DFT results

formula	symmetry	system	method	remark	DOS within ~0.4 eV of EF [states/eV per atom]
WTaCuAl5	No. 123	substitutional silver impurity at the copper site, site fraction 1/4	DFT-PBE	doubtful	0.367
TiNbSi4	No. 22	substitutional zirconium impurity at the titanium site, doped with 16.7% zirconium	DFT-PBE	-	0.281
MoReS2Te2	No. 44	substitutional bismuth impurity at the tellurium site (next to 2 Mo and 1 Re), doped with 25% bismuth	DFT (LDA)	doubtful: the average over energy may be far from the value at the Fermi level itself, and can even change the other way	0.345
ordered PtGe0.25Si0.75	No. 11	substitutional silver impurity at the platinum site (next to 2 Ge, 4 Pt and 4 Si), doped with 12.5% silver	TPSS	-	0.292
IrO2	P42/mnm	-	DFT-r2SCAN	-	0.476
Nb2WMoSe8	No. 25	neutral selenium-site vacancy (next to 2 Mo and 1 Nb), 24-site supercell	r2SCAN+D3(BJ)	-	0.398
Ca2Si3C	No. 155	neutral carbon-site vacancy, 24-site supercell	DFT (LDA)	-	0.302
HfTaC2	No. 166	neutral carbon-site vacancy, 28-site supercell	DFT-PBE	-	0.252
TiWAl6	No. 123	-	DFT-PBEsol	-	0.364
La2GaAl2As	No. 44	neutral arsenic-on-gallium antisite defect, 30-site supercell	DFT-r2SCAN	-	0.351
HfTiSe2Te2	No. 156	substitutional antimony impurity at the tellurium site (next to 3 Ti), site fraction 1/8	DFT (LDA)	-	0.402
Hf2CN	No. 123	-	DFT-r2SCAN	-	0.211
ordered W0.75Mo0.25Si2	No. 10	neutral tungsten-site vacancy (site 2 of 2), 24-site supercell	AM05	-	0.121
YNiAl	No. 189	-	DFT-r2SCAN	-	0.695
NbMoSe4	No. 187	-	rev-vdW-DF2	-	0.405
Li2AgSn	F-43m	-	revPBE	-	0.270